{"formula": "magnesium aluminium oxide (MgAl2O4)", "sg": "Imma, #74", "case": "neutral oxygen-site vacancy (next to 3 Al and 1 Mg), cell size N_atoms = 28", "xc": "HSE06@PBE", "theoretical maximum gap around the Fermi energy [eV]": 3.328, "theoretical energy of the lowest unoccupied state relative to the highest occupied state [eV]": 3.328}